DFT results

Ir4Sc3Ti (P4/mmm) was studied in DFT (r2SCAN), where its average net Bader charge per Sc atom equals 1.62 e, its average net Bader charge per Ti atom equals 1.61 e and its average net Bader charge per Ir atom equals -1.62 e.
CrZn12 (I4/mmm) was studied in DFT (r2SCAN), where its 3d-projected electron count per Cr site in the occupied bands equals 5.2, its occupied Cr 3d band center relative to the Fermi level equals -1.86 eV, its 3d-projected electron count per Zn site in the occupied bands equals 10 and its occupied Zn 3d band center relative to the Fermi level equals -8.13 eV.
AuBi5Sr8 (I-4) was studied in r²SCAN+rVV10, where its C11 equals 67.5 GPa, its C12 equals 13.9 GPa, its C13 equals 14.6 GPa, its C33 equals 65.6 GPa, its C44 equals 13.3 GPa and its C66 equals 15.7 GPa.
Within r²SCAN+rVV10, BaGeP (P21/m) is found to have a ⟨ε2^inter⟩ (800–2500 nm) of 5.7.